Simulation summary

We ran HSE06 on Al on Ge's site next to a vacancy of O in α-quartz GeO2 (P3121) (in its lowest form at each charge) (remark: the supercell may bias an open shell's anisotropy; it may have changed its form; not checked against measurements) and found that its thermodynamic transition level ε(+1/0) relative to the valence band maximum under +2% biaxial strain in the (001) plane is 3.233 eV. We ran HSE06 on the Y_{La}-Hf_{La} associate in hexagonal lanthanum sesquioxide (P-3m1) (most stable configuration of each charge state) (remark: the supercell may bias an open shell's anisotropy; a charge isn't stable at this strain; not checked against measurements) and found that its thermodynamic transition level ε(0/-1) relative to the valence band maximum under +2% biaxial strain in the (001) plane is 4.673 eV.